DFT-r2SCAN run on KLiTlSb [R3m] finished: volume = 32.3 Å³ per atom